r2SCAN+rVV10 gives the etch step (*O)SiF3 + HCl(g) + NH3(g) → *OH + NH3(g) + SiClF3(g) (HCl breaking the last Si-O back bond, with NH3 as the proton's relay; once the site has reacted with 2 HF) on hydroxylated α-cristobalite SiO2(101) (4.9 OH/nm², single silanols) (simulation cell of 1.63 nm²) (remark: this method missed its lab check on barriers; a higher saddle may lie on the way; a proton is already shared or passed in the adsorbed state; the saddle covers only a later part of the step) an activation barrier (from the adsorbed state) of 1.56 eV.

PBE0-D3(BJ)//ωB97X-D3(BJ) gives the gas-phase oxidative addition Rh(C2H4)2(acac) + N2H4 → Rh(C2H4)2(acac)(NH2)2 (acac: acetylacetonate) (remark: the same calculation in ωB97M-V missed its lab check on transition metals' reaction enthalpies) a reaction enthalpy at 298 K of 36.6 kJ/mol.

CCSD(T)//ωB97X-D3(BJ) gives the gas-phase dissociation AsMe2(OSiMe3) → AsMe(OSiMe3) + CH3 (remark: not checked against measurements) a bond dissociation energy at 0 K of 2.73 eV.

rev-vdW-DF2 gives the reaction 1/2 [RhCl(CO)2]2(g) + 1/3 H2(g) → Rh(s) + 2 CO(g) + 2/3 HCl(g) + 1/3 Cl(g) (remark: this method missed its lab check, putting depositions too far uphill) a reaction free energy with each gas at 1 bar (300 °C) of 0.59 eV and a reaction free energy with each gas at 1 bar (400 °C) of 0.30 eV.

PBEsol gives rock-salt MgO with 1 Nb and 3 Li on Mg sites in a 16-formula-unit supercell (lowest arrangement found, stress-free, space group Fmm2, pseudocubic axes a ≤ b ≤ c) (remark: not checked against measurements; includes local shifts around the defects) a mean polar displacement of Mg along a of 0.000 Å, a mean polar displacement of Mg along b of 0.006 Å, a mean polar displacement of Mg along c of 0.006 Å and an ionic polarization from formal charges of 1.2 μC/cm².

PBEsol with a finer k-mesh on r2SCAN+rVV10 geometries predicts that a shorted metal-ferroelectric-metal structure of Pca2_1 Hf0.5Zr0.5O2(001) with O-terminated RuO2(100) as top and bottom electrodes (8 cation planes thick, ordered alloy, rutile RuO2 strained to fit the film, abrupt single-domain model, polarization counted from cubic fluorite, with 1/2 N added for each outermost cation at its top interface, polarized away from the top interface) (remark: not checked against measurements; an energy is sensitive to spin; the reference film became distorted at an interface; includes any change in the interface's reconstruction) has an energy change from the stoichiometric interface (relative to N2 at 0 K, uncorrected) of 2.14 eV per N added.

r2SCAN+rVV10//rev-vdW-DF2 predicts that Al(CH3CH(CH2)CH3)2Cl adsorbed on a (10-11)-oriented, aluminum-terminated Ni2Al3 substrate (remark: the same calculation in rev-vdW-DF2 missed its lab check) has an adsorption energy (negative if bound) of -2.07 eV and a formation energy (against Al(s), CH4(g), HCl(g) and H2(g)) of 2.55 eV.

PBEsol ΔSCF on r2SCAN+rVV10 geometries gives a surface Al atom (bonded to 9 Al, and to F of the adsorbate; 0.3 Å above the adsorbate-free surface's top heavy atom) beside reacted SF6 (split into F3S (with no bond to the surface) and 3 × F (on Al)) on adsorbate-free Al(111) (adsorbed at a surface density of 0.91 × 10¹⁴ per cm²) (remark: its lab check passed, but had no case like this; other products may be lower) a core-level Al 2p3/2 binding energy (from the Fermi level, calibrated to one measured line) of 72.97 eV and a core-level Al 2p3/2 binding-energy shift (relative to the substrate's own line) of 0.33 eV.

rev-vdW-DF2//r2SCAN+rVV10 gives the etch step *Ru + *F → RuF(g) (the Ru is an adatom, and takes F from the terrace) on RuAl(110), terrace coverage 1.0 F/nm² (surface area of 1.00 nm² per cell) (remark: not checked against measurements; its electronic state is in doubt; r2SCAN+rVV10's magnetism here may be an artefact) a reaction energy (to the adsorbed products, before desorption) of -0.33 eV.

r2SCAN on HSE06 geometries predicts that Os_Ga in GaAs (charge 0, spin 1/2, about C3v symmetry, nucleus: Ga with 4 As at 2.45 Å, 7.96 Å from the atom with the most spin, mean of 3 alike) (remark: sensitive to the k-mesh) has a net spin on the atom (in its Voronoi cell) of 0.005 electrons.

HSE06 predicts that the Cu_i–S_O complex in monoclinic HfO2 (P21/c, #14) (charge 0, spin 1/2, on the O site with 3 Hf at a mean 2.08 Å, about C1 symmetry, nucleus: Hf with 7 O at 2.08 to 2.25 Å and 1 Cu at 2.84 Å, 2.84 Å from the atom with the most spin) (remark: hardly checked against measurements for such a metal; this charge is never the stable one; the orbital term is left out, and may be large; the isotropic part lacks core polarization) has an isotropic ¹⁷⁷Hf hyperfine coupling a of -7.11 MHz and an axial ¹⁷⁷Hf hyperfine coupling b (A∥ = a + 2b) of 2.76 MHz.

TASK on r2SCAN+rVV10 geometries predicts that Se-site-doped 2H-MoSe2 (P63/mmc) with an atomic ratio F/(Se + F) of 1% (3.2×10²⁰ cm⁻³) (bulk, supercell with neutral dopants, fixed undoped r2SCAN+rVV10 lattice, Wyckoff site symmetry m, spin-orbit coupling omitted) (remark: not checked against measurements; another form is close in energy, and other methods may prefer it; other states lie between the host-like edges) has a calculated change in the band gap on doping (between the host-like band edges) of -0.001 eV.

PBEsol on rescaled r2SCAN geometries predicts that the Br–vacancy complex in Cu (Fm-3m, #225) (Br at a site neighboring 12 Cu) (remark: not checked against measurements; the small cell strains the interstitial, raising its energy) has a binding energy of interstitial Br to the vacancy (positive if they attract, without zero-point energy) of 4.65 eV and a binding energy of interstitial Br to the vacancy (positive if they attract, with zero-point energy from r2SCAN) of 4.66 eV.

r2SCAN molecular dynamics gives one impact of a neutral 50 eV Ar atom on bare Si0.5Ge0.5(100)-p(2×2) with asymmetric dimers (θ = 75°, impact parameters 1.37 Å to Ge at 1.4 Å below the top and 1.78 Å to Si at 0.9 Å below the top, T = 0 K, depth z positive into the slab from the highest host atom, z < 0 above it) (remark: one trajectory, not a mean) a distance from the projectile to its nearest atom (at 0.8 fs) of 3.91 Å, a distance from the projectile to its nearest atom (at 5 fs) of 3.59 Å, a distance from the projectile to its nearest atom (at 9.2 fs) of 3.37 Å, a distance from the projectile to its nearest atom (at 13.4 fs) of 3.27 Å, a distance from the projectile to its nearest atom (at 17.6 fs) of 3.29 Å and a distance from the projectile to its nearest atom (at 21.8 fs) of 3.45 Å.

HSE06 gives a Si atom (bonded to 4 O at 1.57 to 1.79 Å; 2.8 Å from the defect's centre; 5.0 Å into the amorphous SiO2 from the interface at the C face (000-1) of 4H-SiC) at an O vacancy (charge +2; 2.3 Å into the amorphous SiO2 from the interface at the C face (000-1) of 4H-SiC) in a stack of 4H-SiC substrate with its polar faces covered by nitrided SiO2 (remark: one small model of the interface) an intrinsic-atomic-orbital (IAO) charge of Si (ground state) of 1.84 e.

HSE06 on r2SCAN+rVV10 geometries gives a P-3m1 hexagonal La2O3 (0001) film, free-standing, 4 cation layers (2×2, NH groups on 3 O sites per face per 53 Å² cell, cell for indices 3.9 × 3.9 × 6.1 Å) (remark: not checked against measurements; sensitive to the arrangement of H; the k-mesh can miss a band edge) an ionisation energy (mean of both faces) of 5.20 eV, an electron affinity (mean of both faces) of 0.93 eV and a calculated band gap (counting any surface states) of 4.26 eV.

RPBE//rev-vdW-DF2 predicts that Ru(acac)2(CO)2(ads) → Ru(CH3C(O)CHC(CH2)O)(acac)(CO)2(ads) + H(ads) on O-precovered Ru(10-15) (5.9 O/nm²) (1.69 nm² cell, acac: acetylacetonate) (remark: the layer rearranges into a higher form than its reference, and a lower one may exist; the search may have missed a lower arrangement of the layer; it binds differently on the clean surface) has an energy of the transition state less that on the clean surface, both relative to the gas of 2.26 eV.

HSE06 predicts that the Sc_Mg–Li_Mg complex in MgO (most stable configuration of each charge state) (remark: not checked against measurements) has a lowest principal value of the elastic dipole (positive if it expands the crystal) (charge 0) of 2.8 eV, a middle principal value of the elastic dipole (positive if it expands the crystal) (charge 0) of 3.2 eV and a highest principal value of the elastic dipole (positive if it expands the crystal) (charge 0) of 3.4 eV.

HSE06 gives interstitial O near the a-ZrO2/a-SiO2 interface (d = 0.6 Å from interface 1 into a-ZrO2, bonding: 2 O (q = +2), 2 Si + 1 Zr (q = -2)) (remark: one site in one model; includes a wider rearrangement of the stack; the defect moves or rebonds away from this site; not converged with the cell's size; an unsure charge correction; its depth differs with its charge; this method missed its lab check) a transition level above valence band of amorphous ZrO2 (+1/-2) of 1.57 eV, a transition level below conduction band of amorphous ZrO2 (+1/-2) of 3.50 eV, a transition level above valence band of amorphous SiO2 (+1/-2) of 2.33 eV and a transition level below conduction band of amorphous SiO2 (+1/-2) of 5.14 eV.

r²SCAN gives substitutional tungsten (W_Hf) near the interface in an amorphous HfO2-on-SiO2 stack, both layers amorphous (0.3 Å deep in the a-HfO2 layer measured from interface 2, bonded to 7 O) (remark: one site in one model; includes a wider rearrangement of the stack; not converged with the cell's size; the same calculation in HSE06 missed its lab check) a transition level above valence band of amorphous HfO2 (-1/-2) of 3.26 eV.

r²SCAN gives an In atom (bonded to 6 O; to 5 O without the defect; 2.72 Å from the defect) at interstitial H (charge -1; as a hydroxyl; nearest metals Zn at 2.5 Å, In at 2.6 Å, In at 2.7 Å, In at 2.7 Å and In at 2.7 Å) in a-InGaZnO4 cooled at a rate of 3 × 10¹² K/s (remark: such values missed their lab check, which had only other elements; a learned potential made the glass; metals trap two of the electrons, and in HSE06 such forms are almost never as stable as charge +1; includes a lasting rearrangement of the glass) a quadrupole coupling C_Q of ¹¹⁵In of 181 MHz and a field-gradient asymmetry η of 0.82.

optB88-vdW//rev-vdW-DF2 predicts that cleavage of SiH3Cl* into SiH3* + Cl* on a NbSi2(10-12) slab terminated by Si and pre-covered by 3.9 N(CH3)2 per nm² (in-plane cell area 1.53 nm²) (remark: the same calculation in rev-vdW-DF2 missed its lab check on clean surfaces' barriers; the surface itself rearranges; the layer rearranges into a higher form than its reference, and a lower one may exist; only an estimate, as no saddle converged) has a reverse activation barrier from the separately adsorbed products of 1.16 eV.

harmonic transition-state theory on optB88-vdW//rev-vdW-DF2 gives the reaction MoO2Br2* → MoOBr2* + O* on Mo(321) precovered with 10.8 H per nm² (1.11 nm² cell) (remark: the same calculation in rev-vdW-DF2 missed its lab check on clean surfaces' barriers; it may split as it lands; a ligand has nearly left the adsorbed molecule; may be too fast, as any rise to the separated fragments isn't counted; further bonds break past the saddle) a log10 of the forward rate constant in s⁻¹ (200 °C) of 7.1, a log10 of the forward rate constant in s⁻¹ (300 °C) of 8.1 and a log10 of the forward rate constant in s⁻¹ (400 °C) of 8.8.

harmonic transition-state theory on rev-vdW-DF2 predicts that the reaction Rh(C2H4)2(Cp)* → Rh(cyclo[CCHCHCHCH])(C2H4)2* + H* on Si-terminated MnP-type RhSi(011) (axes b < a < c) (remark: this method missed its lab check on barriers; an adsorbate's ring lies on the surface, and has nearly left its metal) has a log10 of the backward rate constant in s⁻¹ (300 °C, per site at unit coverages) of -1.4.

RPBE on r2SCAN+rVV10 geometries gives one Pt atom on free-standing pristine monolayer 1H-WSe2, at 6% biaxial tension (remark: not checked against measurements; a trap on the path costs more to leave) a barrier to pass through the sheet from where it lands of 0.99 eV.

LC-ωPBE-D3(BJ)/SMD//B3LYP-D4 gives Si-Si bond cleavage in Si(SiH3)(OH)2-SiH3 (a cluster model of silicon) by HF2⁻ in aqueous solution (1 explicit waters beyond the reactants, c(etchant) = 1 mol/L, associative) (remark: this method missed its lab check; the vibrations don't confirm a saddle; with so few waters the separated reactants lie too high, so the etchant seems too reactive) a Gibbs energy of the first transition state relative to the separated reactants (Si-F forms, 25 °C) of 48.2 kJ/mol.

r2SCAN+rVV10 predicts that a neutral Al atom on C's site in clean diamond(001)-2×1 (A = 1.01 nm² per surface cell) (remark: this method missed its lab check; its electronic state is in doubt) has a segregation energy from the ninth atomic layer to the top atomic layer (negative if favourable) of -6.39 eV, a segregation energy from the ninth atomic layer to the third atomic layer (between the dimer rows) (negative if favourable) of -2.76 eV and a segregation energy from the ninth atomic layer to the sixth atomic layer (negative if favourable) of -0.19 eV.

rev-vdW-DF2//r2SCAN+rVV10 gives the etch step HF(g) → F (on 1 Ga) + H (on 1 P) (HF splitting its H-F bond, starting over Ga and P) on clean GaP(110) (surface area of 1.25 nm² per cell) (remark: not checked against measurements) an activation barrier (from the adsorbed state) of 0.13 eV, a transition-state energy (relative to the separated reactants) of -0.43 eV and a reverse barrier of 0.46 eV.

rev-vdW-DF2 gives a ZrSSe (S-Zr-Se from the bottom) on SnSe2 bilayer midway between AbC AbC and AbC BcA stacking (stacking written from the bottom layer up, anion sites capitalized, lattice mismatch fully accommodated by strain) (remark: not checked against measurements; sensitive to the choice of valence shells) an energy relative to AbC AbC stacking of 21.71 meV per unit cell and an interlayer spacing between the facing atomic planes of 3.123 Å.

r²SCAN predicts that an In atom (bonded to 5 O; to 6 O without the defect; 2.90 Å from the defect) at interstitial H (charge -1; as a hydroxyl; nearest metals Zn at 2.3 Å, Zn at 2.6 Å, In at 2.7 Å, In at 2.9 Å and In at 2.9 Å) in amorphous phase of In-Ga-Zn-O with 5:1:6 cation stoichiometry (remark: such values missed their lab check, which had only other elements; a learned potential made the glass; it may ionize in a larger cell; metals trap two of the electrons, and in HSE06 such forms are almost never as stable as charge +1; includes a lasting rearrangement of the glass) has a quadrupole coupling C_Q of ¹¹⁵In of -162 MHz and a field-gradient asymmetry η of 0.45.

r²SCAN predicts that a single H trapped at an O vacancy in amorphous Sn–Zn–O with an Sn:Zn cation ratio of 1:1 (defect charge +1, H bridging two Zn at 1.62 and 1.86 Å, H to nearest O 2.61 Å) (remark: a learned potential made the glass; this method's wavenumbers just missed their lab check) has a highest harmonic wavenumber of H of 1619 cm-1 and a Bader charge of H of -0.45 e.

r²SCAN gives the V_Zn–Li_Zn complex in ZnSe (charge state -1) a Bader charge of Zn (mean over 2 atoms 4.4 Å from the defect's centre) of 0.79 e, a Bader charge of Zn (mean over 2 atoms 5.1 Å from the defect's centre) of 0.79 e, a Bader charge of Zn (mean over 2 atoms 5.2 Å from the defect's centre) of 0.78 e and a Bader charge of Zn (one atom 6.3 Å from the defect's centre) of 0.77 e.